First-principles data

Formula & Space group & Method & Magnetic moment per atom [μB/atom] \\
\hline
Tl$_3$Na & Pm-3m & GGA-PBEsol & 0.00 \\